DFT results

PBEsol ΔSCF on r2SCAN+rVV10 geometries run on GaN(10-10), with one F on each top Ga and one H on each top N, Si atom (in C3H9Si; bonded to 3 C, and to F of the surface) of reacted SiMe3Cl (split into C3H9FSi (with F from the slab, with no bond to the surface) and Cl (on Ga)), θ = 1.01 nm⁻² (remark: its lab check passed, but had no case like this; other products may be lower) finished: Si 2p3/2 core ionization energy (relative to the vacuum level of the surface with no adsorbate, calibrated using one experimental peak) = 106.90 eV
HSE06 ΔSCF on r2SCAN+rVV10 geometries run on Si(100)-(2×1):H,OH with one of each on every dimer and all OH along the same edge of the row, surface Si atom (bonded to O and 2 Si, and to Cl of the adsorbate; 1.5 Å below the adsorbate-free surface's top heavy atom) beside reacted SnCl4 (split into Cl3Sn (on Si) and Cl (on Si)), θ = 0.85 nm⁻² (remark: its lab check passed, but had no case like this; the surface is metastable, as it has a lower form; other products may be lower) finished: Si 2p3/2 core ionization energy (relative to the vacuum level of the surface with no adsorbate, calibrated using one experimental peak) = 105.46 eV, Si 2p3/2 chemical shift referenced to the substrate's own Si 2p3/2 line = 1.78 eV
r2SCAN ΔSCF on r2SCAN+rVV10 geometries run on hydroxylated (001) face of anatase-phase TiO2 bearing 4.7 terminal OH groups per square nanometer, Si atom (bonded to 3 O and C, and to O of the surface) of intact adsorbed Si(nPr)(OMe)3, θ = 0.78 nm⁻² (remark: its lab check passed, but had no case like this; the real surface's full reconstruction is left out) finished: Si 2p3/2 core ionization energy (relative to the vacuum level of the surface with no adsorbate, calibrated using one experimental peak) = 107.41 eV
HSE06 ΔSCF on r2SCAN+rVV10 geometries run on F- and NH-terminated amorphous Si3N4 (4.3 and 4.3 per nm², respectively), surface Si atom (bonded to 4 N, and to N of the adsorbate; 1.5 Å below the adsorbate-free surface's top heavy atom) beside intact adsorbed NH3, θ = 0.86 nm⁻² (remark: its lab check passed, but had no case like this; one small patch, and a learned potential made the glass; the surface is metastable, as it has a lower form) finished: Si 2p3/2 core ionization energy (relative to the vacuum level of the surface with no adsorbate, calibrated using one experimental peak) = 107.24 eV, Si 2p3/2 chemical shift referenced to the substrate's own Si 2p3/2 line = 0.15 eV
PBEsol ΔSCF on r2SCAN+rVV10 geometries run on TiSi2(001) (Strukturbericht C54, clean surface), surface Si atom (bonded to 4 Ti, and to Si of the adsorbate; 0.1 Å above the adsorbate-free surface's top heavy atom) beside reacted SiMe3(OMe) (split into C3H9Si (on Si and Ti) and CH3O (on Ti)), θ = 0.64 nm⁻² (remark: its lab check passed, but had no case like this; the thin slab distorts; the surface is metastable, as it has a lower form; other products may be lower) finished: binding energy of the Si 2p3/2 photoemission line (zero at the Fermi level, calibrated using one measured line) = 99.35 eV, Si 2p3/2 chemical shift referenced to the substrate's own Si 2p3/2 line = 0.19 eV
PBEsol ΔSCF on r2SCAN+rVV10 geometries run on Si0.5Ge0.5(100)-2×1 with 1 ML of Cl (one on every dimer atom), surface Si atom (bonded to Si and 2 Ge, and to C of the adsorbate; 2.0 Å below the adsorbate-free surface's top heavy atom) beside reacted AlMe2Cl (split into CH3AlCl2 (with Cl from the slab, on Cl) and CH3 (on Si)), θ = 0.82 nm⁻² (remark: its lab check passed, but had no case like this; one random arrangement of the alloy; other products may be lower) finished: Si 2p3/2 core ionization energy (relative to the vacuum level of the surface with no adsorbate, calibrated using one experimental peak) = 105.36 eV, Si 2p3/2 chemical shift referenced to the substrate's own Si 2p3/2 line = 0.00 eV
HSE06 ΔSCF on r2SCAN+rVV10 geometries run on fluorinated monoclinic HfO2(001), with 7.6 bridging F per nm², Si atom (bonded to 4 H) of intact adsorbed SiH4, coverage 0.95 per nm² (remark: its lab check passed, but had no case like this; one of several forms of this termination; the surface is metastable, as it has a lower form) finished: Si 2p3/2 core ionization energy (relative to the vacuum level of the surface with no adsorbate, calibrated using one experimental peak) = 106.88 eV
r2SCAN ΔSCF on r2SCAN+rVV10 geometries run on Si-terminated bare CoSi2(111) surface (outermost trilayer Si-Co-Si), surface Si atom (bonded to 3 Co and 3 Si, and to B of the adsorbate; level with the adsorbate-free surface's top heavy atom) beside intact adsorbed BH3, θ = 0.91 nm⁻² (remark: its lab check passed, but had no case like this) finished: binding energy of the Si 2p3/2 photoemission line (zero at the Fermi level, calibrated using one measured line) = 98.54 eV, Si 2p3/2 chemical shift referenced to the substrate's own Si 2p3/2 line = -0.84 eV, initial-state contribution to the Si 2p3/2 core-level shift relative to the substrate peak = -0.74 eV, final-state (screening) contribution to the Si 2p3/2 binding energy shift from the substrate line = -0.10 eV
r2SCAN ΔSCF on r2SCAN+rVV10 geometries run on α-cristobalite SiO2(101) with 4.9 F per nm², Si atom (bonded to 2 N and 2 C) of intact adsorbed SiMe2(NMe2)2, coverage 0.61 per nm² (remark: its lab check passed, but had no case like this) finished: Si 2p3/2 core ionization energy (relative to the vacuum level of the surface with no adsorbate, calibrated using one experimental peak) = 107.33 eV, Si 2p3/2 chemical shift referenced to the substrate's own Si 2p3/2 line = -2.45 eV, initial-state contribution to the Si 2p3/2 core-level shift relative to the substrate peak = -1.88 eV, final-state (screening) contribution to the Si 2p3/2 binding energy shift from the substrate line = -0.57 eV
PBEsol ΔSCF on r2SCAN+rVV10 geometries run on bare Ge(100), with buckled dimers (p(2×2)), Si atom (bonded to 3 H and N) of intact adsorbed SiH3(NiPr2), coverage 0.78 per nm² (remark: its lab check passed, but had no case like this) finished: Si 2p3/2 core ionization energy (relative to the vacuum level of the surface with no adsorbate, calibrated using one experimental peak) = 105.87 eV
PBEsol ΔSCF on r2SCAN+rVV10 geometries run on bare Pd(111), Si atom (in Cl2Si; bonded to 2 Cl, and to 3 Pd of the surface) of reacted SiH2Cl2 (split into Cl2Si (on Pd) and 2 × H (on Pd)), coverage 0.95 per nm² (remark: its lab check passed, but had no case like this; other products may be lower) finished: binding energy of the Si 2p3/2 photoemission line (zero at the Fermi level, calibrated using one measured line) = 100.63 eV
r2SCAN ΔSCF on r2SCAN+rVV10 geometries run on hydroxylated (-111) face of monoclinic-phase ZrO2 bearing 4.5 bridging OH groups per square nanometer, Si atom (bonded to 4 Cl, and to 2 O of the surface) of intact adsorbed SiCl4, θ = 0.75 nm⁻² (remark: its lab check passed, but had no case like this; partly dissociated, with a bond stretched by over 18%; a bond of the surface opens) finished: Si 2p3/2 core ionization energy (relative to the vacuum level of the surface with no adsorbate, calibrated using one experimental peak) = 107.76 eV